{"formula": "orthorhombic Ho₂Ni₃Si₅", "sg": "Ibam, #72", "xc": "DFT (r2SCAN)", "DOS(EF) [per eV per atom]": 0.24}
{"formula": "GdInTe2", "sg": "R-3m", "xc": "r²SCAN+rVV10", "number of 5s electrons per tellurium atom in filled states": 1.7, "normalized first moment of the occupied Te 5s projected density of states about the VBM [eV]": -11.78, "number of 5p electrons per tellurium atom in filled states": 4.5, "normalized first moment of the occupied Te 5p projected density of states about the VBM [eV]": -3.31}
{"formula": "monoclinic Sr₂ZnRhO₆", "sg": "P2₁/c, #14", "xc": "DFT (r2SCAN)", "maximum integrated spin magnetization within an atomic sphere [μ_B]": 1.24, "energy difference E_non-AM − EAM between the most stable non-altermagnetic and altermagnetic orders [meV per magnetic atom]": -1.6}
{"formula": "orthorhombic Pd₅In₂Al", "sg": "Pbam, #55", "xc": "DFT (r2SCAN)", "volume-normalized absorption cross section of a small nanosphere in water (400–700 nm) [μm²/μm³]": 24, "volume-normalized absorption cross section of a small nanosphere in water (700–1350 nm) [μm²/μm³]": 4.1}
{"formula": "BaNb2O3(AsO4)2", "sg": "R-3m", "xc": "DFT (r2SCAN)", "zz component of the Ba electric-field-gradient tensor in its principal axis system [×10²¹ V/m²]": -6.73, "electric field gradient asymmetry η at the barium nucleus": 0.00, "Ba quadrupolar coupling constant CQ (absolute value) [MHz]": 38.4, "Ba NQR frequency ν_NQR (highest line) [MHz]": 19.2, "zz component of the Nb electric-field-gradient tensor in its principal axis system [×10²¹ V/m²]": -0.93, "electric field gradient asymmetry η at the niobium nucleus": 0.00}
{"formula": "monoclinic Sr₃Au₂Ge₄", "sg": "C2/m, #12", "xc": "DFT (r2SCAN)", "reflectivity at 450 nm [%]": 42, "reflectivity at 550 nm [%]": 44, "reflectivity at 633 nm [%]": 42, "reflectivity at 650 nm [%]": 42}
{"formula": "rhombohedral Pt₃Cu₄", "sg": "R3̄, #148", "xc": "DFT (r2SCAN)", "E_f [eV atom⁻¹]": -0.14}
{"formula": "monoclinic Ba₄Te₃Br₂", "sg": "C2/m, #12", "xc": "r²SCAN + SOC", "VB spin splitting [meV]": 0.00, "valence-band spin-splitting strength αv [eV Å]": 0.00, "conduction-band spin splitting [meV]": 0.00, "SOC-induced spin-splitting parameter α (conduction band) [eV Å]": 0.00}
{"formula": "monoclinic K₂NpBr₂Cl₄", "sg": "C2/m, #12", "xc": "r²SCAN+rVV10", "effective mass of electrons [m_0]": 11.00}
{"formula": "hexagonal Zr₃Pt₂AuZn₃", "sg": "P6̄2m, #189", "xc": "DFT (r2SCAN)", "DOS(EF) [per eV per atom]": 0.58}
{"formula": "Ni2RhGe", "sg": "Fmmm", "xc": "DFT (r2SCAN)", "cell volume per atom [Å3/atom]": 12.1}
{"formula": "monoclinic CsTlMnBr₄", "sg": "P2₁/m, #11", "xc": "r²SCAN+U+rVV10", "zz component of the Cs electric-field-gradient tensor in its principal axis system [×10²¹ V/m²]": 3.19, "electric field gradient asymmetry η at the cesium nucleus": 0.80, "Cs quadrupolar coupling constant CQ (absolute value) [MHz]": 0.265, "Cs NQR frequency ν_NQR (highest line) [MHz]": 0.053, "zz component of the Tl electric-field-gradient tensor in its principal axis system [×10²¹ V/m²]": 7.36, "electric field gradient asymmetry η at the thallium nucleus": 0.59}
{"formula": "monoclinic Ag₂Mo₂O₅(SeO₃)₂", "sg": "C2/c, #15", "xc": "DFT (r2SCAN)", "calculated minimum direct band gap [eV]": 2.07}
{"formula": "Sc5Pt4Sn", "sg": "P4/mmm", "xc": "DFT (r2SCAN)", "Sc 3d PDOS at EF (states/eV/Sc atom)": 0.61, "Pt 5d PDOS at EF (states/eV/Pt atom)": 0.22, "Sn 5s PDOS at EF (states/eV/Sn atom)": 0.071, "Sn 5p PDOS at EF (states/eV/Sn atom)": 0.22}
{"formula": "monoclinic SnSeS", "sg": "C2/m, #12", "xc": "r²SCAN+rVV10", "E_f [eV atom⁻¹]": -0.47}
{"formula": "tetragonal Sr₂Pt₄InGa₃", "sg": "P4̄m2, #115", "xc": "DFT (r2SCAN)", "ρλ along the worst axis [×10⁻¹⁶ Ω m²]": 31.2}